Simulation summary

monoclinic HfO2 (P21/c), P on O's site, threefold O site, charge -1, P relaxed off the site by PBEsol -> P self-force constant along the softest principal axis 9.5 eV/Å², on-site IFC of P (intermediate axis) 11.4 eV/Å², on-site spring constant k_max of phosphorus in the direction of greatest stiffness 29.6 eV/Å²